DFT results

formula	symmetry	system	theory	remark	result
wurtzite zinc oxide	P6₃mc, No. 186	lead-on-zinc substitution (Pb_Zn), charge +1, spin 1/2, about C3v symmetry, nucleus: Zn with 4 O at 1.97 to 1.98 Å, 5.24 Å from the atom with the most spin	PBEsol on HSE06 geometries	-	⁶⁷Zn electric quadrupole coupling e²qQ/h 1.84 MHz; site spin magnetisation (Voronoi-cell integration) 0.001 electrons
alpha-Al2O3	R-3c	Zn on Al's site next to interstitial H, charge -1, spin 1/2, about C3 symmetry, nucleus: Zn with 1 H at 1.77 Å and 6 O at 1.99 to 2.15 Å, part of the defect, 1.77 Å from the atom with the most spin	PBEsol on HSE06 geometries	this charge is never the stable one	⁶⁷Zn electric quadrupole coupling e²qQ/h 2.72 MHz; site spin magnetisation (Voronoi-cell integration) 0.037 electrons
beta-Ga2O3	C2/m	Ge on Ga's site next to Zn on Ga's site, charge +1, spin 1/2, on the Ga site with 4 O at a mean 1.84 Å and the Ga site with 4 O at a mean 1.84 Å, about C1 symmetry, nucleus: Zn with 4 O at 1.87 to 2.01 Å, part of the defect, 2.01 Å from the atom with the most spin	HSE06	-	⁶⁷Zn electric quadrupole coupling e²qQ/h -26.6 MHz; electric field gradient asymmetry parameter 0.69; site spin magnetisation (Voronoi-cell integration) 0.004 electrons; s-orbital spin population in the atom's PAW sphere -0.003 electrons; net p-electron spin within the atom's projector augmented-wave sphere -0.005 electrons; d-orbital spin population in the atom's PAW sphere 0.011 electrons
wurtzite gallium nitride	-	arsenic–zinc complex (As_N–Zn_Ga), charge 0, spin 1/2, about Cs symmetry, nucleus: Zn with 3 N at 1.96 Å and 1 As at 2.37 Å, part of the defect, 2.37 Å from the atom with the most spin	PBEsol on HSE06 geometries	-	⁶⁷Zn electric quadrupole coupling e²qQ/h 49.3 MHz; site spin magnetisation (Voronoi-cell integration) 0.101 electrons
tetragonal germanium dioxide	-	zinc-on-germanium substitution (Zn_Ge), charge +1, spin 3/2, about C2h symmetry, nucleus: Zn with 6 O at 1.95 to 2.06 Å, part of the defect, 2.06 Å from the atom with the most spin	HSE06	-	⁶⁷Zn electric quadrupole coupling e²qQ/h -19.5 MHz; electric field gradient asymmetry parameter 0.75; site spin magnetisation (Voronoi-cell integration) 0.168 electrons; s-orbital spin population in the atom's PAW sphere -0.021 electrons; net p-electron spin within the atom's projector augmented-wave sphere -0.026 electrons; d-orbital spin population in the atom's PAW sphere 0.210 electrons
wurtzite AlN	P63mc	Ti on Al's site next to Zn on Al's site, charge +1, spin 1/2, about Cs symmetry, nucleus: Zn with 4 N at 1.95 to 2.21 Å, part of the defect, 2.21 Å from the atom with the most spin	DD-PBE0 on HSE06 geometries	-	⁶⁷Zn electric quadrupole coupling e²qQ/h 48.7 MHz; site spin magnetisation (Voronoi-cell integration) 0.049 electrons
rutile SnO2	P42/mnm	N on O's site next to Zn on Sn's site, charge 0, spin 1/2, about C1 symmetry, nucleus: Zn with 5 O at 1.92 to 2.22 Å, part of the defect, 2.46 Å from the atom with the most spin	r2SCAN on HSE06 geometries	-	⁶⁷Zn electric quadrupole coupling e²qQ/h 16.5 MHz; site spin magnetisation (Voronoi-cell integration) 0.018 electrons